First-principles data

* Zr₄TaNbW₂C₈ (P1̄, No. 2): rSCAN (remark: doubtful: it includes the strain energy of another functional's geometry) Zr₂NbWC₄–Zr₂TaWC₄ mixing energy (C2/m endmembers as reference) -0.025 meV atom⁻¹